Compound  Case  Method  Remark  Isotropic ¹³C hyperfine coupling constant [MHz]  ¹³C anisotropic hyperfine parameter b (A∥ = a + 2b) [MHz]
4H-silicon carbide  vacancy–hydrogen defect pair (v_Si–H_i), 4H polytype, charge 0, spin 3/2, on the hexagonal site of Si, about C3v symmetry, nucleus: C with 3 Si at 1.84 to 1.85 Å, with the most spin, mean of 3 alike  r²SCAN on HSE06 geometries  a state with opposed spins is lower; not HSE06's ground state; in a test radical the isotropic part was over 25% off the all-electron value  50.5  21.7